Simulation summary

AgPt3Cu2Al10 (Amm2) by r2SCAN (remark: doubtful) → Ag<sub>2</sub>CuAl<sub>5</sub>–Pt<sub>2</sub>CuAl<sub>5</sub> mixing energy (Cmmm endmembers as reference) 2.558 meV per atom